Calculated properties

rev-vdW-DF2 predicts that an ordered monolayer of the phosphonic acid C6H2F5O3P (R-PO(OH)2 → RPO3H* + H*, R = pentafluorophenyl, H* on a surface anion) on bare monoclinic HfO2(001) (1.9 molecules per nm², 1 per cell) (remark: this kind of calculation missed its lab check; protons moved, so the layer isn't quite the equation's product; includes a rearrangement of the surface; the reference surface relaxed to a lower form) has a monolayer thickness (from the uncoated surface's top atom to the molecules', not counting H) of 6.5 Å.

rev-vdW-DF2 predicts that an ordered monolayer of the phosphonic acid C10H6F17O3P (R-PO(OH)2 → RPO3* + H2, R = 1H,1H,2H,2H-perfluorodecyl) on pristine Au(111) (molecular coverage 2.29 nm⁻², 1 per periodic cell) (remark: this kind of calculation missed its lab check; without the herringbone reconstruction) has a monolayer thickness (from the uncoated surface's top atom to the molecules', not counting H) of 11.8 Å.

rev-vdW-DF2 gives an ordered monolayer of the amine C12H27N (R-NH2 → RNH2*, R = dodecyl) on uncovered β-Ga2O3 (010) surface (molecular coverage 1.46 nm⁻², 1 per periodic cell) (remark: this kind of calculation missed its lab check) a monolayer thickness (from the uncoated surface's top atom to the molecules', not counting H) of 4.2 Å.

rev-vdW-DF2 gives an ordered monolayer of the amine C6H7N (R-NH2 → RNH2*, R = phenyl) on bare rutile GeO2(110) (2.8 molecules per nm², 1 per cell) (remark: this kind of calculation missed its lab check; sensitive to the slab's thickness) a monolayer thickness (from the uncoated surface's top atom to the molecules', not counting H) of 3.3 Å.

rev-vdW-DF2 predicts that an ordered monolayer of the sulfonic acid C6H6O3S (R-SO3H → RSO3* + H*, R = phenyl, H* on a surface anion) on bare tetragonal SrTiO3(001), SrO-ended (molecular coverage 2.2 nm⁻², 2 per periodic cell) (remark: this kind of calculation missed its lab check) has a monolayer thickness (from the uncoated surface's top atom to the molecules', not counting H) of 5.7 Å.

rev-vdW-DF2 gives an ordered monolayer of the sulfonic acid C6H6O3S (R-SO3H → RSO3* + ½ H2, R = phenyl) on bare Al(111) (3.63 molecules per nm², 1 per cell) (remark: this kind of calculation missed its lab check) a monolayer thickness (from the uncoated surface's top atom to the molecules', not counting H) of 6.7 Å.

rev-vdW-DF2 predicts that an ordered monolayer of the phosphonic acid C12H24F3O3P (R-PO(OH)2 → RPO3H* + ½ H2, R = 12,12,12-trifluorododecyl) on pristine (110) face of NiAl (molecular coverage 2.89 nm⁻², 1 per periodic cell) (remark: this kind of calculation missed its lab check) has a monolayer thickness (from the uncoated surface's top atom to the molecules', not counting H) of 12.5 Å.

rev-vdW-DF2 gives an ordered monolayer of the thiol C11H24S (R-SH → RS* + ½ H2, R = undecyl) on pristine Ir(111) (molecular coverage 3.93 nm⁻², 1 per periodic cell) (remark: this kind of calculation missed its lab check) a monolayer thickness (from the uncoated surface's top atom to the molecules', not counting H) of 11.7 Å.

rev-vdW-DF2 predicts that an ordered monolayer of C6H6O (R-OH → RO* + ½ H2, R = phenyl) on pristine Ni(111) (molecular coverage 3.21 nm⁻², 1 per periodic cell) (remark: this kind of calculation missed its lab check) has a monolayer thickness (from the uncoated surface's top atom to the molecules', not counting H) of 3.6 Å.

rev-vdW-DF2 predicts that an ordered monolayer of the alkyne C12H5F17 (R-C≡CH → RCC* + ½ H2, R = 1H,1H,2H,2H-perfluorodecyl) on pristine Ru(0001) (molecular coverage 3.17 nm⁻², 2 per periodic cell) (remark: this kind of calculation missed its lab check) has a monolayer thickness (from the uncoated surface's top atom to the molecules', not counting H) of 13.7 Å.

rev-vdW-DF2 predicts that an ordered monolayer of the amine C18H39N (R-NH2 → RNH2*, R = octadecyl) on bare WC(0001), ending in W (3.9 molecules per nm², 2 per cell) (remark: this kind of calculation missed its lab check) has a monolayer thickness (from the uncoated surface's top atom to the molecules', not counting H) of 17.4 Å.

rev-vdW-DF2 gives an ordered monolayer of the amine C18H39N (R-NH2 → RNH2*, R = octadecyl) on pristine Cu(110) (molecular coverage 5.58 nm⁻², 1 per periodic cell) (remark: this kind of calculation missed its lab check) a monolayer thickness (from the uncoated surface's top atom to the molecules', not counting H) of 23.6 Å.